Computed values

the Bethe-Salpeter equation (on r2SCAN's bands, from HSE06's gap) run on KSnO2 (P-1), gap: HSE06 finished: photon energy of the first bright exciton (counted from HSE06's gap) = 2.97 eV
r2SCAN+rVV10 run on dibromodichlorosilane (SiBr2Cl2) (P21/c), (10-2) surface plane finished: surface energy = 0.1 J/m²
r2SCAN run on SrNdCuS3 (Pnma) finished: shear modulus = 38 GPa, Young's modulus = 97 GPa
r2SCAN, against HSE06's band edges run on Cu2HgSiTe2S2 (C2), H_i center finished: defect's donor level, below the conduction-band bottom = 0.38 eV, defect's deepest level, from the nearer band edge = 0.38 eV, defect's acceptor level, above the valence-band top = 0.63 eV, formation energy of interstitial H⁺ at the valence-band top = 1.07 eV
G₀W₀@r2SCAN run on aluminium sulfide (Al2S3) (R-3c), start: r²SCAN finished: least direct gap by G0W0 from r2SCAN = 4.19 eV, excess of the least direct gap over the band gap by G0W0 from r2SCAN = 0.32 eV [measured: Al2S3 (P61): band gap 4.1 eV]
r2SCAN run on Sc3Zn (Pm-3m) finished: bulk modulus = 61 GPa
PBEsol run on Sc4Sn3 (I-43d) finished: density = 5.50 g/cm³, energy above competing phases = 35 meV/atom, states at Fermi level = 0.23 per eV per atom
BEEF-vdW, on RPBE's structures run on LiDyPd6O8 (100) surface (Pm-3) finished: adsorption energy of H by BEEF-vdW = -0.75 eV, adsorption energy of S by BEEF-vdW = -0.40 eV, adsorption energy of H less that of S by BEEF-vdW = -0.35 eV
r2SCAN run on Hf4NbC4 (I4/m) finished: formation energy = -0.9 eV per atom
r2SCAN run on TaNb2C2 (01-15) surface (R-3m) (remark: on (01−15), with the saddle 0.24 eV below the gas) finished: barrier to splitting gaseous H2 in r2SCAN = 0 eV
HSE06 run on strontium pyroantimonate (Sr2Sb2O7) (P-1) finished: computed least direct gap = 3.57 eV
r2SCAN run on Sm2TmSi2 (P4/mbm) finished: volume = 24 Å³ per atom